formula  symmetry  case  functional  remark  vF (Fermi-surface average) [×10⁵ m/s]
ZrCoP  Pnma  r2SCAN structure, axes b < a < c  DFT (r2SCAN)  -  2.52
B2 LaAg  -  structure optimized with r2SCAN  DFT (r2SCAN)  the lattice has imaginary phonons at 295 K in one or more functionals  6.36
L12 TaRh3  Pm-3m  r2SCAN structure  DFT (r2SCAN)  -  6.47
Ca5Si3  #140  structure optimized with r2SCAN  DFT (r2SCAN)  the structure isn't fully relaxed  2.25
MoBe12  #139  structure optimized with r2SCAN  LAK  -  7.61
YZnSn  #194  structure optimized with r2SCAN  DFT (r2SCAN)  -  5.53
HfCo3B2  #191  structure optimized with r2SCAN  hybrid DFT (HSE06)  the lattice has imaginary phonons at 295 K in one or more functionals  6.76
CaIr3Si7  #167  structure optimized with r2SCAN  r2SCAN+SOC  -  3.75
Ti2InN  P63/mmc  r2SCAN structure  r2SCAN+SOC  -  3.83
CaMgPd  Pnma  r2SCAN structure, axes b < a < c  DFT (r2SCAN)  -  6.95
tetragonal V5Si3  -  structure optimized with r2SCAN  LAK  -  2.32
PdBe12  #139  structure optimized with r2SCAN  DFT-PBEsol  -  6.30
Heusler MgNi2In  #225  structure optimized with r2SCAN  LAK  -  6.43
TlBi2  #191  structure optimized with r2SCAN  r2SCAN+SOC  without dispersion, so weakly bound layers or chains may lie too far apart; the lattice has imaginary phonons at 295 K in one or more functionals  9.98
YPtAl  Pnma  r2SCAN structure, axes b < a < c  DFT-PBEsol  -  4.66
Pb2P3O10  #8  r²SCAN geometry, c < a < b setting  hybrid DFT (HSE06)  -  2.37